[PBEsol ΔSCF on r2SCAN+rVV10 geometries] AlN(0001) with a 3:4 ratio of adsorbed F to top-layer Al, surface Al atom (bonded to 3 N and F; 1.8 Å below the adsorbate-free surface's top heavy atom) beside intact adsorbed AlMe2Cl, adsorbate coverage of 1.00 per nm² (remark: its lab check passed, but had no case like this; the slab has an unscreened polarization field; the slab's own field lowers the top's lines by roughly 0.55 eV against the substrate's; at best metastable, as a reacted form is lower; a bond of the surface opens): Al 2p3/2 binding energy shift relative to the substrate peak = 0.83 eV